{"formula": "Ge2Se3Sn", "sg": "#164", "case": "+3% (0001) biaxial strain", "xc": "PBE", "computed band gap [eV]": 0.00}
{"formula": "CoLa2O6Ti", "sg": "#123", "xc": "TPSS", "computed band gap [eV]": 0.00}
{"formula": "As2BaGa2", "sg": "#14", "case": "+1.2% (001) biaxial strain", "xc": "PBE+D3(BJ)", "computed band gap [eV]": 1.13}
{"formula": "MgSb2", "sg": "P21/m", "xc": "LDA", "computed band gap [eV]": 0.00}